Crystal	Space group	Case	Method	Remark	Result
PbMg2S3	-	(11-20)-oriented slab, about 8 Å thick (on the ordered crystal's own axes)	optB86b-vdW	-	ionization potential 5.0 eV
ZnCoSr2O2Se2	Cm, No. 8	V_Co^×, 32-atom cell	GGA-PBEsol	doubtful	net spin moment of the cell 3 μB